Calculated properties

Formula, System, Theory, Remark, Segregation energy from substitutional solution in bulk rhodium (negative when the solute is bound) [eV]
Rh (fcc) sigma-9 (114)[1-10] symmetric tilt boundary containing Mn, "solute at the most compressed Rh site of the GB, 1 atom per 1.23 nm²", DFT-r2SCAN, this method missed its lab check, -0.01